formula & space group & method & result \\
\hline
Y2MgIr3Ga4 & P-4m2 & r2SCAN & field gradient Vzz (Y) 6.60 ×10²¹ V/m²; field gradient's asymmetry (Y) 0.23; field gradient Vzz (Mg) 1.14 ×10²¹ V/m²; field gradient's asymmetry (Mg) 0.00; quadrupole coupling size (Mg) 5.51 MHz; highest NQR line (Mg) 1.65 MHz \\
triclinic C$_{14}$H$_{10}$Cl$_{4}$FeO$_{2}$S$_{7}$ & P$\bar{1}$ & r2SCAN+rVV10 & field gradient Vzz (Fe) 1.41 ×10²¹ V/m²; field gradient's asymmetry (Fe) 0.27 \\
monoclinic YSe$_{3}$ & C2 & r2SCAN+rVV10 & field gradient Vzz (Y) -2.44 ×10²¹ V/m²; field gradient's asymmetry (Y) 0.67 \\
hexagonal BiZrHfP & P$\bar{6}$m2 & r2SCAN & field gradient Vzz (Hf) -3.63 ×10²¹ V/m²; field gradient's asymmetry (Hf) 0.00; quadrupole coupling size (Hf) 296 MHz; highest NQR line (Hf) 63.5 MHz; field gradient Vzz (Zr) -1.44 ×10²¹ V/m²; field gradient's asymmetry (Zr) 0.00 \\
tetragonal Ga$_{16}$Pt$_{3}$Y$_{4}$ & P4/mmm & r2SCAN & field gradient Vzz (Y) 3.20 ×10²¹ V/m²; field gradient's asymmetry (Y) 0.65 \\
orthorhombic InRhHf & Cmcm & r2SCAN & field gradient Vzz (In) 11.9 ×10²¹ V/m²; field gradient's asymmetry (In) 0.53; quadrupole coupling size (In) 222 MHz; highest NQR line (In) 36.2 MHz \\
orthorhombic CrRh$_{2}$Si & Cmcm & r2SCAN & field gradient Vzz (Si) 3.46 ×10²¹ V/m²; field gradient's asymmetry (Si) 0.57 \\
SrYPdSe3 & Cmcm & r2SCAN & field gradient Vzz (Sr) -1.91 ×10²¹ V/m²; field gradient's asymmetry (Sr) 0.46; quadrupole coupling size (Sr) 14.1 MHz; highest NQR line (Sr) 2.31 MHz; field gradient Vzz (Y) 1.28 ×10²¹ V/m²; field gradient's asymmetry (Y) 0.22 \\